Calculated properties

crystal	system	theory	remark	r(F-H) at the TS, bond broken [Å]	lower bound on the imaginary frequency of the transition state [cm⁻¹]
Pt(111), with a quarter layer of O in fcc hollows (2×2)	etch step HF(g) → F (on 1 Pt) + H (on 1 O) (HF splitting its H-F bond, starting over Pt and O), 1.07 nm² supercell	r2SCAN+rVV10	its electronic state is in doubt	1.03	118